Sc-Ti-Pd compound Sc2TiPd5 [Pbam, #55] / DFT (r2SCAN) / real part of the dielectric function at 633 nm 3.3 / imaginary part of the relative permittivity at 633 nm 17
C12H12Ag2N8Zn [P-421c, #114] / r2SCAN+rVV10 / Bader partial charge averaged over Ag sites 0.51 e / Bader partial charge averaged over Zn sites 1.25 e / Bader partial charge averaged over C sites 0.60 e / Bader partial charge averaged over N sites -1.33 e / Bader partial charge averaged over H sites 0.10 e
silver cadmium zinc fluoride AgCd2ZnF8 [P-1, #2] / DFT (r2SCAN) / electron effective mass 31.00 m_e
C16H22O14P4Pr2 [P-1, #2] / hybrid DFT (HSE06) (remark: 4f levels left out) / theoretical bandgap energy 4.7 eV
FeNi15Sb4 [P4/mmm] / DFT (r2SCAN) / distance between the nearest iron and nickel atoms 2.47 Å / shortest Ni–Ni distance 2.47 Å / distance between the nearest nickel and antimony atoms 2.59 Å
BaVSbO6 [P-31c, #163] / r2SCAN shifted to the HSE06 gap / n(E ⊥ c) at 589 nm 2.19 / index of refraction along c at a wavelength of 589 nm 2.08
ZnMnScS4 [Imma] / DFT (r2SCAN) / mean energy of the filled sulfur 3p states measured from the Fermi level -3.18 eV
calcium iron oxide Ca2Fe3O8 [P-1, #2] / r2SCAN+U / single-crystal elastic constant C11 201 GPa / single-crystal elastic constant C12 99.8 GPa / single-crystal elastic constant C13 75.1 GPa / single-crystal elastic constant C22 169 GPa / single-crystal elastic constant C23 76.7 GPa / single-crystal elastic constant C33 177 GPa
C5H6N4O [P21/c, #14] / r2SCAN+rVV10 / average Bader volume of C 8.4 Å³ / average Bader volume of H 4.2 Å³ / average Bader volume of O 14.3 Å³ / average Bader volume of N 14.7 Å³
cesium palladium hydride Cs2PdH2 [I4/mmm, #139] / r2SCAN + spin-orbit coupling / spin-splitting energy ΔE (VB) 0.00 meV / valence-band spin-splitting constant 0.00 eV Å / spin splitting of the conduction band 0.00 meV / conduction-band spin-splitting coefficient α 0.00 eV Å
La-Ir-Zn compound La2Ir2Zn [Immm, #71] / DFT (r2SCAN) / theoretical Eg (with SOC) 0.00 eV
radium yttrium tungsten oxide Ra2YWO6 [R-3m, #166] / r2SCAN+U / total magnetic moment per atom 0.0 μB/atom
Ta-Mo compound Ta3Mo5 [P2/m, #10] / DFT (r2SCAN) / reflectance at 450 nm 57 % / reflectance at 550 nm 56 % / reflectance at 633 nm 59 % / reflectance at 650 nm 60 %
calcium lanthanum telluride CaLa2Te4 [I-42d, #122] / hybrid DFT (HSE06) / theoretical lowest direct bandgap 1.84 eV / theoretical Eg (with SOC) 1.53 eV / theoretical lowest direct energy gap with spin–orbit effects 1.53 eV
BaEuAg2S2F2 [P4mm] / DFT (r2SCAN) / Eu local moment 6.71 Bohr magnetons
vanadium rhodium germanide VRh3Ge2 [Imma, #74] / DFT (r2SCAN) / Ge 4p electron count per atom (filled states) 2.7 / mean energy of the filled germanium 4p states measured from the Fermi level -4.61 eV